DFT results

Calculations on tetragonal FePd4CuGa2 (space group P4/mmm, No. 123) with r2SCAN yield a mean Bader effective charge QB of Fe of 0.70 e, a mean Bader effective charge QB of Pd of -0.51 e, a mean Bader effective charge QB of Cu of 0.22 e and a mean Bader effective charge QB of Ga of 0.57 e.